Computed values

Task: estimate the r2SCAN+rVV10 with HSE06 band edges result for a HfN (100)/Bi12SiO20 (100) Schottky contact (remark: this method failed a lab check: a barrier's change between two metals on one substrate).
Answer: n-type SBH 0.317 eV and p-type SBH 3.05 eV

Q: What does r2SCAN+rVV10 with HSE06 band edges give for Im-3m Fe(100) on Imma Zn2SnO4(010) [spinel (110)] (remark: this method failed a lab check: a barrier's change between two metals on one substrate)?
A: The n-type SBH is -0.0838 eV and the p-type SBH is 2.90 eV.

Q: What does r2SCAN+rVV10 with HSE06 band edges give for Pnma PtSi(100) on I-42d CuBSe2(110) (remark: this method failed a lab check: a barrier's change between two metals on one substrate)?
A: The n-type SBH is 1.70 eV and the p-type SBH is 0.644 eV.

Q: What does r2SCAN+rVV10 with HSE06 band edges give for a Ti (0001)/monoclinic BiVO4 (110) Schottky contact (remark: this method failed a lab check: a barrier's change between two metals on one substrate)?
A: The n-type SBH is 0.213 eV and the p-type SBH is 2.93 eV.

Q: What does r2SCAN+rVV10 with HSE06 band edges give for a CuS2 (100)/BaHfN2 (001) Schottky contact (remark: this method failed a lab check: a barrier's change between two metals on one substrate)?
A: The n-type SBH is 1.80 eV and the p-type SBH is 0.340 eV.

Q: What does r2SCAN+rVV10 with HSE06 band edges give for a Ni (100)/InTaO4 (11-1) Schottky contact (remark: this method failed a lab check: a barrier's change between two metals on one substrate)?
A: The n-type SBH is 1.74 eV and the p-type SBH is 3.62 eV.

Q: What does r2SCAN+rVV10 with HSE06 band edges give for a Cu (111)/PdF4 (110) Schottky contact (remark: this method failed a lab check: a barrier's change between two metals on one substrate)?
A: The n-type SBH is 0.817 eV and the p-type SBH is 2.14 eV.

Task: estimate the r2SCAN+rVV10 with HSE06 band edges result for a Na (110)/SrF2 (111) Schottky contact (remark: this method failed a lab check: a barrier's change between two metals on one substrate).
Answer: n-type SBH 1.36 eV and p-type SBH 7.71 eV

Task: estimate the r2SCAN+rVV10 with HSE06 band edges result for an As (0001)/KF (100) Schottky contact, lattice match 2 (remark: this method failed a lab check: a barrier's change between two metals on one substrate).
Answer: n-type SBH 5.12 eV and p-type SBH 3.28 eV

Task: estimate the r2SCAN with HSE06 band edges result for Au on GaSb(110) (remark: this method failed a lab check: a barrier's change between two contacts on one III–V crystal; this method failed a lab check: a barrier's change between two nitrides or other such compounds on Si or Ge).
Answer: n-type SBH 0.433 eV and p-type SBH 0.105 eV
In experiments on Au on GaSb, the Schottky barrier for electrons is 0.6 eV (300 K) and the Schottky barrier for holes is 0.1 eV.

Task: estimate the r2SCAN+rVV10 with HSE06 band edges result for a WN (0001)/rhombohedral GeTe (11-20) Schottky contact (remark: this method failed a lab check: a barrier's change between two metals on one substrate).
Answer: n-type SBH 0.695 eV

Task: estimate the r2SCAN+rVV10 with HSE06 band edges result for Im-3m Nb(100) on P21/c ZrO2(11-1) (remark: this method failed a lab check: a barrier's change between two metals on one substrate).
Answer: n-type SBH 1.13 eV and p-type SBH 4.07 eV

Q: What does r2SCAN+rVV10 with HSE06 band edges give for a Mn2Au (001)/Ca2Si (100) Schottky contact (remark: this method failed a lab check: a barrier's change between two metals on one substrate)?
A: The n-type SBH is 0.420 eV and the p-type SBH is 0.256 eV.

Q: What does r2SCAN+rVV10 with HSE06 band edges give for a Ni3S2 (10-11)/TbN (100) Schottky contact (remark: this method failed a lab check: a barrier's change between two metals on one substrate; 4f levels left out)?
A: The n-type SBH is 0.266 eV and the p-type SBH is 0.463 eV.

Q: What does r2SCAN with HSE06 band edges give for Si (110) with a TiAl overlayer (remark: this method failed a lab check: a barrier's change between two nitrides or other such compounds on Si or Ge)?
A: The n-type SBH is 0.283 eV and the p-type SBH is 0.836 eV.

Q: What does r2SCAN with hybrid band edges give for the amorphous Y0.6La0.4O1.5/GaN interface (remark: a learned potential made the glass; this method failed a lab check: barrier for electrons)?
A: The conduction band offset (insulator relative to the semiconductor) is 1.55 eV.